DFT results

When cubic intermetallic NiCuAl2 (110) (Fm-3m, cubic) (10.3 Å slab) is calculated with HSE06 hybrid DFT, the calculated VBM–CBM gap is 0.0 eV. When the (101) surface of Ba3Mg2 (P4/mmm) (16.8 Å film) is calculated with r2SCAN meta-GGA, the calculated VBM–CBM gap is 0.0 eV.